Computed values

reaction Ni(PF3)4(g) + Al(CH3)3(g) → NiAl(s) + 4 PF3(g) + 3/2 C2H6(g)
functional: ωB97M-V with measured sublimation enthalpies and rev-vdW-DF2's formation energy of the solid
remark: this method missed its lab check
enthalpy of reaction at 298 K: -0.92 eV